Simulation summary

## Mg₂N₄ReSr in Pmn2₁
r²SCAN results
average spin moment ms per Re site including the moments it induces: 1 μ_B

## GeO₆PtSr in P-31c
r²SCAN results
average spin moment ms per Pt site including the moments it induces: 2 μ_B

## BMnO₄Sr in Pnma
r2SCAN+U results
average spin moment ms per Mn site including the moments it induces: 4 μ_B

## Nd₂NiO₄ in Cmce
r²SCAN results
average spin moment ms per Ni site including the moments it induces: 1.82 μ_B

## RbBa2CrCl8 in P-1
r2SCAN+U+rVV10 results
average spin moment ms per Cr site including the moments it induces: 3 μ_B

## Co₆Nb₄Ta₃ in R-3m
r²SCAN results
average spin moment ms per Co site including the moments it induces: 0.87 μ_B

## Ba2FeSbO6 in Fm-3m
r²SCAN results
average spin moment ms per Fe site including the moments it induces: 4.91 μ_B

## CrK₃Se₆Y₂ in C2/m
r2SCAN+rVV10 results
average spin moment ms per Cr site including the moments it induces: 3 μ_B